Computed values

ωB97M-V/SMD//B3LYP-D4 with no outer waters gives [La(HPO4)(H2O)8]⁺(aq) (capped square antiprismatic, singlet, ligand bound by 1 phosphoryl O, protonated at phosphoryl O; ligand, in any protonation state: phosphate) an IAO net charge q(La) of 1.70 e, a total IAO charge on coordinated HPO4 of -1.50 e, an average IAO charge per water ligand of 0.10 e and an IAO partial charge of the most positively charged hydrogen atom of 0.426 e.

ωB97M-V/SMD//B3LYP-D4 with no outer waters gives [LaF2(H2O)6]⁺(aq) (dodecahedral, singlet) an IAO net charge q(La) of 1.68 e, a mean q_IAO per F ligand of -0.70 e, an average IAO charge per water ligand of 0.12 e and an IAO partial charge of the most positively charged hydrogen atom of 0.424 e.